Computed values

Crystal & Space group & Case & Method & Remark & Result \\
\hline
rhombohedral SrAu2Cu & R-3m, rhombohedral & Ag on the Cu site (Ag_{Cu}), 1 in every 8 substituted & BEEF-vdW & - & D(E) averaged from about 0.4 eV below to about 0.4 eV above EF 0.283 states/eV per atom \\
trigonal palladium metaarsenate(11-20) & P-31m, trigonal & thickness t = 4.9 Å & PBEsol & - & surface energy σ 0.47 J/m^2 \\
pilsenite (Bi4Te3) & - & Cd on the Bi site (Cd_{Bi}) (3-fold site), 1 in every 16 substituted & PBEsol & - & substitutional energy 0.91 eV \\
monoclinic ordered In0.125Ga0.25Al0.625P & Pm, monoclinic & Zn on the Al site (Zn_{Al}) (site 3 of 5), 1 in every 10 substituted & r2SCAN+D3(BJ)-ATM+SOC & - & calculated width of the largest electronic gap close to EF 1.692 eV; calculated highest occupied to lowest unoccupied eigenvalue gap 0.000 eV \\
tetragonal Pd7InBi2Te2 & I4/mmm, tetragonal & neutral Pd vacancy (V_{Pd}) (10-fold site), 24-site supercell, all Δμ = 0 relative to the elemental phases & PET-OMAD-S (machine-learned potential) & - & ΔEf 1.20 eV \\
trigonal HfPd2P2 & P-3m1, trigonal & - & LAK & - & D(E) averaged from about 0.4 eV below to about 0.4 eV above EF 0.538 states/eV per atom \\
Ti2Pd2Ag & - & (100) film, about 15 Å thick (on the ordered crystal's own axes), with Ni for the outermost Pd & HSE06 & - & calculated band gap 0.00 eV \\
trigonal Zr2Pt3Se10 & P-3m1, trigonal & - & r2SCAN+D3(BJ) & - & unit cell dimension a 3.738 Å; unit-cell parameter c 28.34 Å \\
rhombohedral Ti7Sn4(10-11) & R-3m, rhombohedral & thickness t = 14.3 Å & HSE06 & - & calculated band gap 0.00 eV \\
NaPSe3 & C2/m & (110) surface, 12.0 Å film & PBEsol & - & surface energy σ 0.12 J/m^2 \\
Mg2Y & I41/amd & Ta substituting for Y, 1 in 8 & HSE06 & - & substitutional energy 1.98 eV \\
trigonal calcium nitride(11-20) & P-3m1, trigonal & thickness t = 9.6 Å & HSE06 & doubtful: the cells may differ in a second way, such as a distortion that only some of them made, so their differences needn't come from the stated change & surface energy σ 1.03 J/m^2 \\